Simulation summary

Tl2Cu2HfS4 (C2/m) by DFT-HSE06 → theoretical lowest direct bandgap 1.24 eV
K2Ba2O3 (C2/m) by DFT-r2SCAN → ion-clamped dielectric constant (r²SCAN) 3.32
Dy2Ni12As7 (P-6) by DFT-r2SCAN → signed spin polarisation of the current (majority +, minority −) 0.00 %, ħω_p (minimum over directions) 1.30 eV, maximum plasma frequency over all directions 2.84 eV, resistivity–mean free path product 28.0 10⁻¹⁶ Ω m², best-axis resistivity scaling figure of merit ρ_0 × λ 14.7 10⁻¹⁶ Ω m², worst-axis ρλ product 51.4 10⁻¹⁶ Ω m²
AgBiO2 (P21/m) by r2SCAN+rVV10 → shear modulus of elasticity 17 GPa, Young's modulus E 46 GPa
Ti3Co4Zn (R-3m) by DFT-r2SCAN → bulk modulus B_0 167 GPa
Na4SiO4 (P-1) by G0W0 from r2SCAN → theoretical lowest direct G₀W₀ quasiparticle gap including SOC 6.79 eV, theoretical G0W0+SOC direct–fundamental gap difference 0.08 eV
jadeite (NaAlSi2O6) by DFT-r2SCAN → magnetization M 0.00 Bohr magnetons per atom
Mg2V3O8 (P63mc) by r2SCAN+U → theoretical VBM–CBM gap 0.92 eV
La4CoSn(010) surface (C2/m), spin polarization neglected by DFT-PBEsol → surface energy 0.80 J m-2
patronite VS4 (C2/c) by Boltzmann equation in r2SCAN+rVV10 → relative coherence contribution to the lattice thermal conductivity at room temperature (BTE, r2SCAN) 3.00 %, mean relative phonon linewidth at room temperature (BTE, r2SCAN) 1.10 %
ordered CdGe0.5Si0.5P2 (I-4) by r2SCAN's bands fitted to HSE06's (with spin-orbit coupling) → energy gap E_g of the band structure used, at the HSE06+SOC level 2.08 eV
Ti4Mn3Pt (Pmmm), (111) surface by DFT-r2SCAN → surface energy 2.04 J m-2
antiperovskite Y3SnC by the Boltzmann equation for a metal (on r2SCAN's electron-phonon coupling, with PBEsol's spin-orbit correction) → r2SCAN electron mean free path at room temperature, including any spin-orbit correction 7.0 nm, ρ_ph(300 K) from r2SCAN with any SOC correction 33.79 micro-ohm cm, r2SCAN resistivity of a square wire of width 8 nm at room temperature, including any spin-orbit correction 69.5 micro-ohm cm, r2SCAN Drude scattering time τ of electrons at room temperature, including any SOC correction 14.8 fs, ratio of the largest to the smallest principal resistivity 1.00, phonon-limited electrical resistivity at room temperature in the lowest-resistivity direction 33.79 micro-ohm cm
PtGeTe (P213) by DFT-HSE06 → theoretical lowest direct bandgap 0.89 eV
CdInAsS (R3m) by DFT-HSE06 → theoretical VBM–CBM gap 0.87 eV
LuCuO2 (R-3m) by DFT-HSE06 → largest principal value of the lattice thermal conductivity tensor at room temperature (HSE06, phonon BTE) 33.19 W/m-K
perovskite LaLuO3(121) surface by DFT-r2SCAN → surface energy 1.20 J m-2
Hf2Zn3 (I4/mmm) by r2SCAN, from the optical spectrum → free-carrier plasma frequency ω_p 4.77 eV
RbCO2N4 (C2/c), start: HSE06 by G0W0 from HSE06 with spin-orbit coupling → theoretical VBM–CBM gap 4.44 eV
MgAuIn (F-43m) by r2SCAN, harmonic → softest optical mode frequency at the Γ point (r2SCAN, negative for an unstable mode) 128 cm^-1, maximum Γ-point phonon frequency ω_max (r²SCAN, no non-analytic term correction) 207 cm^-1, r2SCAN minimum phonon frequency ω_min over cell-doubling modes (< 0 if imaginary) 50 cm^-1, largest-magnitude imaginary frequency in the r2SCAN phonon spectrum (shown as negative, 0 if none) 0 cm^-1, highest lattice vibrational frequency from the r2SCAN meta-GGA 216 cm^-1, average phonon frequency (r2SCAN) 130 cm^-1
CuMnGaS3 (Cm) by DFT-r2SCAN → ΔH_f -0.83 eV per atom
PbZrO4 (I41/a) by ensemble Monte Carlo (on r2SCAN's valleys corrected by HSE06) (remark: with imaginary phonons left out) → drop in electron drift velocity from its peak to its value at twice the peak field 23 %, maximum electron drift velocity 1.492 10⁷ cm/s, electric field to reach 90% of the maximum electron drift velocity 370 kV/cm, Monte Carlo electron mobility along the field 70 cm²/Vs, field strength at which the electron drift velocity v_d peaks 550 kV/cm, average energy per electron in an electric field of 100 kV/cm 0.050 eV
RbSc3Se4 (P63/mmc) by DFT-r2SCAN → r2SCAN resistivity of a square wire of width 8 nm at room temperature, including any spin-orbit correction 116.9 micro-ohm cm, r2SCAN Drude scattering time τ of electrons at room temperature, including any SOC correction 4.9 fs, phonon contribution to the resistivity at 77 K from Ziman's formula with the r2SCAN functional and any spin-orbit coupling (SOC) correction 25.12 micro-ohm cm, ħω_p (r2SCAN, incl. any SOC correction) 2.66 eV, temperature coefficient of the phonon-limited resistivity at room temperature (r2SCAN, with any spin-orbit correction) 0.353 % per K, ratio of the largest to the smallest principal resistivity 6.96
Ni2Te3O8 (C2/c) by r2SCAN+U → thermal-conductivity-weighted median phonon mean free path Λ_50 at room temperature (Boltzmann transport, r2SCAN with Hubbard U) 36.5 nm, r2SCAN+U BTE 4ph share of heat-carrying phonon scattering at room temperature 6.4 %
Zr3TaC4 (Pm-3m) by r2SCAN with the coupling to phonons → electronic heat capacity coefficient γ_el (r2SCAN functional) 5.45 mJ/(mol K²)
rhombohedral Sb2Te3 by HSE06 with spin-orbit coupling → signed inversion gap at the HSE06 level (positive if normal, negative if inverted) -0.35 eV, E_g (HSE06+SOC) 0.19 eV, topologically nontrivial band gap calculated with HSE06 0.00 eV
BiIn3S6(201) surface (P21/m) by r2SCAN+rVV10 (remark: perhaps lowered by a distortion) → surface energy 0.53 J m-2
CsNb(PO4)2 (C2/m) by TASK → theoretical VBM–CBM gap 3.65 eV
AgZn2InTe4 (I-42m) by strained cells' levels (r2SCAN, without spin-orbit coupling) → deformation potential E_def of the valence band 2.4 eV
Y2PdSb2 (P63mc) by r2SCAN, intrinsic part, bands filled at 300 K → σ_SH (r2SCAN, spin ∥ spin current) 49 ħ/e S/cm, spin Hall conductivity σ_SH from the r2SCAN meta-GGA 47 ħ/e S/cm
sulvanite Cu3NbS4, temperature: 300, carriers: holes, doping: 19 by DFT-r2SCAN → effective phonon energy for polar optical scattering 51 meV, longitudinal modulus M passed to AMSET 80 GPa
chalcopyrite CdSiAs2, temperature: 300, mass of: Cd, mass: 24.3 by Boltzmann equation in r2SCAN+rVV10, with Cd's mass set to 24.3 → Tr(κ_ph)/3 at room temperature from the phonon Boltzmann equation at the r2SCAN level, with one atomic species assigned a different mass 15.45 W/m-K, largest eigenvalue of κ_lat (r2SCAN, phonon BTE, T = 300 K, one element's mass altered) 16.29 W/m-K, r2SCAN BTE phonon thermal conductivity κ_ph in the direction of poorest heat conduction at room temperature, with one element assigned a different mass 13.77 W/m-K, r2SCAN-BTE phonon thermal conductivity anisotropy factor (highest/lowest direction) at room temperature after changing the atomic mass of one element 1.18, direction-averaged κ_L at room temperature without isotope scattering (r2SCAN phonon BTE, modified atomic mass for one element) 15.54 W/m-K, average frequency-normalised phonon broadening at room temperature from Boltzmann transport in r2SCAN with a modified mass for one element 0.67 %